monoclinic ZrO2, gallium at the zirconium position next to chlorine at the oxygen position (Ga_{Zr}–Cl_{O}), charge -1, spin 1/2, on the O site with 3 Zr at a mean 2.09 Å, about C1 symmetry, nucleus: Zr with 7 O at 2.07 to 2.27 Å, 3.18 Å from the atom with the most spin
functional: HSE06 hybrid DFT
remark: hardly checked against measurements for such a metal; this charge is never the stable one; much of the isotropic part may be the PAW potential's error; the isotropic part is numerically unsure by about 3 MHz; the orbital term is left out, and may be large; the isotropic part lacks core polarization
isotropic ⁹¹Zr HFCC: 31.0 MHz

TaCl5 adsorbed on bare wurtzite ZnO(10-10), coverage 0.75 per nm², reacted: split into TaCl3 (on O and Zn) and 2 × Cl (on Zn), 2 Ta-Cl bonds opened
functional: RPBE-D3//r2SCAN+rVV10
remark: not checked against measurements; other products may be lower
adsorption energy of the reacted state relative to the gas-phase molecule (negative if exothermic): -3.59 eV

AlN, calcium at the aluminum position next to carbon at the nitrogen position (Ca_{Al}–C_{N}), lowest formation energy configuration for each q
functional: HSE06 hybrid DFT
remark: its two charges lie on unlike sites or axes; not checked against measurements
(0/-1) charge transition level above the VBM at -1.5% hydrostatic volume change: 1.397 eV
(0/-1) charge transition level above the VBM at +1.5% hydrostatic volume change: 1.342 eV
ε(0/-1) − E_VBM at -2% biaxial (001) strain: 1.824 eV
ε(0/-1) − E_VBM at +2% biaxial (001) strain: 0.976 eV
CTL (0/-1) from the valence band edge at -1% strain, [100] uniaxial loading, most favourable orientation: 1.469 eV
CTL (0/-1) from the valence band edge at +1% strain, [100] uniaxial loading, most favourable orientation: 1.323 eV

cyclo-CCHCHCHCH adsorption structure on Ir(100)
functional: RPBE//rev-vdW-DF2
remark: the same calculation in rev-vdW-DF2 missed its lab check
energy of formation from CH4(g) and H2(g): 5.93 eV

amorphous InGaZnO4, O atom (neighbours Ga at 1.82 Å (which has 4 O), Ga at 1.86 Å (4 O), In at 2.23 Å (6 O); 2.54 Å from the defect) at an O vacancy with one H 2.3 Å away (charge +1; as H on metal; the missing O was bonded to 1 In, 1 Ga and 2 Zn; the metals nearest to the vacant site are Ga at 2.0 Å, Zn at 2.2 Å, Zn at 2.4 Å, In at 3.0 Å and Ga at 3.1 Å)
functional: r2SCAN ΔSCF
remark: not checked against measurements; a learned potential made the glass; without the cell's charged background, about 0.2 eV higher per unit of positive charge
O 1s core-level shift (CLS) from the mean O binding energy in the pristine film: 0.51 eV

Si–O scission (cluster: Si(OSiH3)(CH3)2-OSiH3, model for: low-k SiCOH, etchant: aq. F⁻), associative pathway, 3 additional explicit waters, etchant concentration 1 mol/L
functional: PBE0-D3(BJ)/SMD//B3LYP-D4
remark: this method missed its lab check; no saddle was found, so a constrained structure stands in for it; in ωB97M-V/SMD it lies below a neighboring minimum, so is no barrier from that side
ΔG of TS1 for Si-F bond formation at 25 °C with respect to the separate reactants: 69.0 kJ/mol

amorphous W50Si20N30 with one W atom replaced by B, averaged over sites
functional: r2SCAN meta-GGA
remark: not checked against measurements; a learned potential made the glass; some hops don't start from their lowest state; some hops differ from the host atom's; only 2 sites gave a value; sites were chosen for an easy hop of the host's atom
binding energy to a neighboring W vacancy (positive = attractive): -0.11 eV
difference in vacancy-mediated diffusion activation energy from W self-diffusion, taken as barrier difference less vacancy binding energy: 0.23 eV

amorphous indium gallium zinc oxide with an atomic ratio of In:Ga:Zn = 1:2:1, O atom (bonded to 1 In and 2 Ga; 2.75 Å from the defect) at an O vacancy holding two H (charge 0; as two H on metals; the missing O was bonded to 2 Ga and 1 Zn; nearest metals Ga at 1.7 Å, Zn at 2.6 Å, Ga at 2.6 Å, Ga at 3.1 Å and Ga at 3.1 Å)
functional: r2SCAN meta-GGA
remark: such values missed their lab check; a learned potential made the glass; includes a lasting rearrangement of the glass
¹⁷O quadrupole coupling C_Q (eQV_zz/h): 5.74 MHz
electric-field-gradient (EFG) asymmetry η: 0.45

zircon-type ZrSiO4, oxygen vacancy next to aluminum at the silicon position (V_{O}–Al_{Si}), charge +2, spin 1/2, about C1 symmetry, nucleus: Al with 4 O at 1.69 to 1.85 Å, part of the defect, 2.83 Å from the atom with the most spin
functional: r2SCAN on HSE06 geometries
remark: the isotropic part lacks core polarization
a_iso(²⁷Al): -0.09 MHz
²⁷Al anisotropic hyperfine constant b (A∥ = a + 2b): 0.75 MHz

hydrogen interstitial (H_i) in amorphous Sn-Zn oxide with Sn:Zn = 1:2, realization no. 3 of the 154-atom cell, electron chemical potential at the CBM, atomic reference ½H2
functional: HSE06 hybrid DFT
remark: a learned potential made the glass; not checked against measurements
E_form (q = +1, most stable site): -1.00 eV
formation energy at the most stable site in charge state -1 (hydride only at charge -1): 0.58 eV

bare NiO(100), reaction NiCl2(NH3)2* + 2 H* (on O) → Ni vacancy holding 2 H + NiCl2(NH3)2(g) at a top Ni atom (originally bonded to 5 O), 1.38 nm² cell
functional: rev-vdW-DF2//r2SCAN+rVV10
remark: not checked against measurements; another spin state is close in energy
desorption energy of the volatile etch product: 1.51 eV

sapphire (Al2O3), interstitial hydrogen next to zirconium at the aluminum position (H_{i}–Zr_{Al}), charge -2, spin 1, about C3 symmetry, nucleus: Al with 6 O at 1.81 to 1.99 Å, 3.64 Å from the atom with the most spin, mean of 3 alike
functional: r2SCAN on HSE06 geometries
e²qQ/h of ²⁷Al: -4.73 MHz
∫(ρ↑ − ρ↓) dV over the atom's Voronoi cell: 0.004 electrons

amorphous indium gallium zinc oxide with an atomic ratio of In:Ga:Zn = 1:1:2, Ga atom (bonded to 4 O; 3.05 Å from the defect) at interstitial H (charge -1; as a hydroxyl; nearest metals Ga at 2.3 Å, Zn at 2.4 Å, In at 3.0 Å, Ga at 3.1 Å and In at 3.1 Å)
functional: LAK on r2SCAN geometries
remark: such values missed their lab check; a learned potential made the glass; it may ionize in a larger cell; metals trap two of the electrons, and in HSE06 such forms are almost never as stable as charge +1; the sign means little, as η is near 1
C_Q (e²qQ/h) of ⁷¹Ga: -13.8 MHz

amorphous In-Ga oxide (In:Ga = 2:1), Ga atom (neighbours O at 1.83, 1.83 and 1.84 Å; H at 1.57 Å; nearest metal In at 3.21 Å; 1.58 Å from the defect) at interstitial H (charge -1; as H on metal; nearest metals Ga at 1.6 Å, In at 2.1 Å, In at 2.6 Å, In at 3.2 Å and In at 3.5 Å)
functional: r2SCAN meta-GGA
remark: such values missed their lab check; a learned potential made the glass; usually not the lowest form at this charge
C_Q (e²qQ/h) of ⁷¹Ga: 10.0 MHz
electric-field-gradient (EFG) asymmetry η: 0.30

YSi (Cmcm), random distribution of silicon vacancies, 12% Si-site defects, equivalent to 6.2 in every 100 lattice sites, spins initialized ferromagnetically
functional: DFT (PBEsol)
remark: relaxed without spin
root mean square deviation (RMSD) of atomic positions from the lattice sites: 0.06 Å
ε_max, largest principal strain against the volume-matched perfect crystal, in any cell, ±2 pp: 1.9 %

unsupported 6-cation-layer HfO2 (101) slab cleaved from the tetragonal P42/nmc phase, indexed on a 3.6 × 3.6 × 5.2 Å cell, with 2 H2O taken up on each face, doped with 1 Si for Hf per 45 Å² cell, dopants in the second cation layer at the face with the lower vacuum level before doping
functional: r2SCAN+rVV10
remark: not checked against measurements; sensitive to the arrangement of H
mean change on doping in the bond vectors of cation layer 1, counted from the face with the higher vacuum level before doping: 0.06 Å
mean change on doping in the bond vectors of cation layer 2, counted from the face with the higher vacuum level before doping: 0.13 Å
mean change on doping in the bond vectors of cation layer 3, counted from the face with the higher vacuum level before doping: 0.20 Å
mean change on doping in the bond vectors of cation layer 4, counted from the face with the higher vacuum level before doping: 0.23 Å
mean change on doping in the bond vectors of cation layer 5, counted from the face with the higher vacuum level before doping: 0.43 Å
mean change on doping in the bond vectors of cation layer 6, counted from the face with the higher vacuum level before doping: 0.74 Å

ferroelectric o-phase (Pca21) Hf0.5Zr0.5O2 (001) layer between two grounded Mo (110) contacts, 8 cation planes thick, ordered alloy, bcc Mo strained to fit the film, single domain, polarization counted from cubic fluorite, with Ge in place of all the outermost cations at its top interface, polarized toward the top interface
functional: PBEsol with a finer k-mesh on r2SCAN+rVV10 geometries
remark: the same calculation in HSE06 missed its lab check; an interface reacted
Schottky barrier for electrons Φ_Bn (P away from the contact): 1.30 eV
n-type Schottky barrier with polarisation pointing towards the interface: 0.89 eV
hole Schottky barrier height with polarization pointing away from the interface: 2.71 eV
p-type Schottky barrier with polarisation pointing towards the interface: 3.12 eV

amorphous Ga2O3, O atom (neighbours Ga at 1.76 Å (which has 4 O), Ga at 1.83 Å (5 O)), quenched structure 5, no defects, broadening of 1 eV, energy axis shifted so the ZnO peak matches experiment
functional: LAK with a full core hole on r2SCAN geometries
remark: such values missed their lab check; a learned potential made the glass
O K-edge XANES peak energy (peak 5 of 5): 545.6 eV

junction of amorphous HfO2 and amorphous SiO2 between TiN(001) slabs with its oxygen content raised by 1.7 atoms per square nanometer, O atom (bonded to 3 Hf at 1.98 to 2.45 Å; 2.7 Å from the defect's centre; 2.6 Å into the amorphous HfO2 from the electrode's outer plane) at a Ti vacancy (in the electrode's outer plane against the amorphous HfO2) in a stack
functional: PBEsol ΔSCF on r2SCAN geometries
remark: atoms' shifts narrowly missed their lab check; one small model of the interface; the stack has a lower, rebuilt form; the oxide's binding energies are probably too high
O 1s core-electron binding energy (CEBE) from the Fermi level, with one-line calibration to experiment: 530.45 eV

α-cristobalite SiO2(101) slab with single (Q3) silanols at a coverage of 4.9 nm⁻², S atom (in C2H6OSSb; bonded to H and Sb) of the adsorbed product of the step O-Sb(OEt)2* + H2S → O-Sb(OEt)(SH)* + EtOH (earlier: Sb(OEt)3 binds at O-H and loses OEt as EtOH), surface concentration Γ = 0.61 nm⁻²
functional: r2SCAN on r2SCAN+rVV10 geometries
remark: the product may have lower forms
S Bader charge (ground state): -0.39 e

entrance-channel complex of the protolysis AlF3(g) + (CH3)3CNH2(g) → Al((CH3)3CNH)F2(g) + HF(g), spin multiplicity 1
functional: PW6B95-D3(BJ)//ωB97X-D3(BJ)
remark: not checked against measurements
H_rel (298 K, separated reactants as zero): -187.0 kJ/mol

bare, unpassivated (111) Cu2O, surface Cu atom (bonded to O; 2.9 Å below the adsorbate-free surface's top heavy atom; one of 3 alike) beside reacted AlMe2(OiPr) (split into C4H10AlO (on Cu and O) and CH3 (on O)), surface concentration Γ = 0.81 nm⁻²
functional: r2SCAN ΔSCF on r2SCAN+rVV10 geometries
remark: its lab check passed, but had no case like this; another termination may be more stable; the surface is metastable, as it has a lower form; includes a rearrangement of the slab; other products may be lower; less sure for a transition metal in a compound
E_B(Cu 2p3/2) − E_B(substrate Cu 2p3/2): 0.19 eV
initial-state contribution to the substrate-referenced copper 2p3/2 binding-energy shift: 0.19 eV
final-state contribution to the Cu 2p3/2 core-level shift relative to the substrate peak: 0.00 eV

ordered Hf0.5Zr0.5O2 (Pc), oxygen vacancy next to lanthanum at the hafnium position (V_{O}–La_{Hf}), polar orthorhombic phase, Hf and Zr in alternate (001) planes, charge +2, spin 1/2, on the O site with 2 Hf and 1 Zr at a mean 2.11 Å, about C1 symmetry, nucleus: O with 2 Hf at 2.05 to 2.12 Å and 1 Zr at 2.16 Å, 2.68 Å from the atom with the most spin
functional: PBEsol on HSE06 geometries
remark: the defect's images may have set the spin's place
isotropic part of the ¹⁷O hyperfine tensor: -4.97 MHz
¹⁷O anisotropic hfi parameter (A∥ − a)/2: -11.5 MHz
oxygen-17 quadrupole coupling constant (QCC): 0.71 MHz
∫(ρ↑ − ρ↓) dV over the atom's Voronoi cell: 0.073 electrons

clean Mo(110) surface, band of the symmetric Mo-O stretch of OH bonded to three Mo (one mode per cell) at the reacting site after the step H2O → OH* + H* (H2O dissociates at a bond to H), 1.1 nm² surface cell
functional: DFT (PBEsol)
remark: the product may have lower forms
mean bond length ⟨r⟩ of the stretching bonds: 2.161 Å

amorphous indium-gallium oxide (1:5 In:Ga), O atom (bonded to 3 Ga; 3.40 Å from the defect) at interstitial H (charge +1; as a hydroxyl; nearest metals Ga at 2.3 Å, Ga at 2.5 Å, Ga at 2.7 Å, In at 2.9 Å and In at 3.1 Å)
functional: HSE06 on r2SCAN geometries
remark: such values missed their lab check; a learned potential made the glass
¹⁷O quadrupole coupling C_Q (eQV_zz/h): 6.46 MHz

fluorinated (111)-oriented bixbyite In2O3 surface with 3.4 μ-F per nm², C atom (in CHO2; bonded to H and 2 O) of reacted HCOOH (split into CHO2 (on In) and H (on O)), surface concentration Γ = 0.56 nm⁻²
functional: r2SCAN ΔSCF on r2SCAN+rVV10 geometries
remark: not checked against measurements; other products may be lower
initial-state term of the C 1s core-level binding-energy shift relative to C with one H and 2 O neighbours in gaseous HCOOH: 0.60 eV

amorphous W39Si23N38 with one W atom replaced by Nb, averaged over sites
functional: PBEsol on r2SCAN geometries
remark: not checked against measurements; a learned potential made the glass; sites were chosen for an easy hop of the host's atom
binding energy to a neighboring W vacancy (positive = attractive): -0.17 eV
vacancy exchange barrier with a neighboring W vacancy: 1.35 eV
difference in vacancy-mediated diffusion activation energy from W self-diffusion, taken as barrier difference less vacancy binding energy: 0.04 eV

AlSb (F-43m), cadmium on the aluminum sublattice at the Sb-core 90° Shockley partial dislocation, Burgers vector 1/6⟨112⟩, line along ⟨110⟩, glide plane (111), core structure: glide set, with the double-period reconstruction, one defect per 17.5 Å of line
functional: HSE06 on r2SCAN geometries
remark: the same calculation in r2SCAN missed its lab check in Si; includes the potential of a charged line, which depends on the cell
defect–dislocation interaction energy, attraction counted as positive, Fermi energy 0.31 eV above the valence band edge: 0.65 eV
defect–dislocation interaction energy, attraction counted as positive, Fermi energy 1.01 eV above the valence band edge: 0.65 eV

amorphous gallium-zinc oxide (1:1 Ga:Zn), O atom (bonded to 2 Ga and 2 Zn; 3.34 Å from the defect) at an O vacancy holding one H (charge +1; as H on metal; the missing O was bonded to 2 Ga and 1 Zn; nearest metals Zn at 1.9 Å, Ga at 2.0 Å, Ga at 3.1 Å, Zn at 3.3 Å and Zn at 3.5 Å)
functional: r2SCAN meta-GGA
remark: such values missed their lab check; a learned potential made the glass; the sign means little, as η is near 1
¹⁷O quadrupole coupling C_Q (eQV_zz/h): -2.57 MHz
electric-field-gradient (EFG) asymmetry η: 0.90

Co(acac)3 adsorbed on Co/Si-terminated CoSi2(110), acac: acetylacetonate
functional: r2SCAN+rVV10//rev-vdW-DF2
remark: the same calculation in rev-vdW-DF2 missed its lab check
surface binding energy of the adsorbate, E_b (negative if bound): -2.53 eV
formation energy relative to Co(s), CH4(g), H2O(g) and H2(g): 15.15 eV

dimer-reconstructed Ge(100)-(2×1) surface with each dimer atom capped by one H, etch step (*Ge)2(*GeH)GeI + I(g) → (*Ge)2GeI2 + *GeH• (I• breaking the Ge-Ge dimer bond), 1.28 nm² supercell
functional: rev-vdW-DF2//r2SCAN+rVV10
remark: not checked against measurements; the radical is already chemically bound; without the halogen atom's spin-orbit coupling
adsorption energy of the unreacted molecule (negative = exothermic): -1.07 eV

gas-phase reaction [CaMe2]2 → 2 CaMe2
functional: PBE0-D3(BJ)
remark: not checked against measurements
reaction entropy ΔS_r (298 K, 1 bar): 194 J/(mol K)